DFT results

When a free-standing (101) film of 4 cation layers cut from polar orthorhombic (Pca21) HfO2 (polar axis c, with 1 × (F⁻ added on the positive face and O replaced by F on the negative face) per 36 Å² cell) is calculated with one-shot HSE06 on r2SCAN+rVV10 orbitals and geometries (remark: this method missed its lab check; the k-mesh can miss a band edge), the IP (bulk VBM, P⁺ surface) is 8.05 eV and the ionization energy from the bulk VBM at the negative polar surface is 8.74 eV. When a freestanding (100)-oriented ZrO₂ thin film 6 cation layers thick, cut from the ferroelectric orthorhombic Pca2_1 phase (polar axis c, with 1 × (O replaced by NH) on each face per 26 Å² cell) is calculated with r2SCAN+rVV10 (remark: the same calculation in HSE06 missed its lab check; sensitive to the arrangement of H; the k-mesh can miss a band edge), the ionisation energy from the bulk band edge (mean of both faces) is 6.76 eV. We ran r2SCAN+rVV10 on a free-standing (001) slab of tetragonal (P42/nmc) Hf₀.₅Zr₀.₅O₂ with 5 cation layers (indexed on a 3.6 × 3.6 × 5.2 Å cell, Hf and Zr in alternate planes, bare) (remark: the same calculation in HSE06 missed its lab check; the k-mesh can miss a band edge) and found that its ionisation energy from the bulk band edge (mean of both faces) is 8.18 eV.